Simulation summary

Crystal; Space group; Functional; Result
ScGa2AlO6; R3, rhombohedral; DFT-PBEsol; "unit cell dimension a 5.042 Å; cell parameter along the c axis 13.41 Å; D_calc 5.187 g/cm3; mean NN distance 1.924 Å; shortest Ga–neighbor distance in the first coordination shell 1.923 Å; longest Ga–X distance (X = first-shell neighbor) 2.095 Å"
ordered Mg0.5Hg0.5Se0.75Te0.25; Cm, monoclinic; revPBE; average electron effective mass 0.09 mₑ